Computed values

DD-r²SCAN gives a Br<sub>O</sub> center in low quartz (SiO<sub>2</sub>) (overall spin moment 0 μB when the defect charge is +1, 1 μB when it is 0) (remark: one vibration describes it poorly; such values missed their lab check) a HR factor, q = +1, starting at the q = 0 geometry of 62, an effective vibrational quantum ħΩ at charge +1 along the generalized coordinate Q between charge states +1 and 0 of 51 meV, an effective vibrational quantum ħΩ at charge 0 along the generalized coordinate Q between charge states +1 and 0 of 50 meV and a full width at half maximum of the emission band at 0 K for hole capture at charge 0 of 0.71 eV.